Crystal  Symmetry  Case  Method  Remark  Result
Al3As2Sb  I-4m2, tetragonal  Ge dopant on an Al site (next to 4 As), 1 out of 15  LAK  doubtful  net spin magnetization integrated over the cell 1 Bohr magnetons
CrOCl (chromium(III) oxychloride)  Pmmn, orthorhombic  two-dimensional crystal, 2L  HSEsol  -  highest spin moment of any atom 2.465 Bohr magnetons
NiCs2O2  I4/mmm, tetragonal  neutral Cs vacancy defect, supercell of 25 atoms  DFT (LDA)  doubtful: the moment doesn't fit the electron count, so bands are partly filled on this k-mesh  net spin magnetization integrated over the cell 9.889 Bohr magnetons; highest spin moment of any atom 1.084 Bohr magnetons
Co2FeSi6 (10-10)  P-3m1, trigonal  film 13.0 angstroms in thickness  DFT-PBE  doubtful  density of states within about 0.2 eV of the Fermi energy 0.597 states/eV per atom